{"compound": "LaYTiO5", "space_group": "P1", "system": "neutral Ti-on-La antisite, 32-atom cell, from the pure elements", "method": "HSE", "formation energy [eV]": 1.0}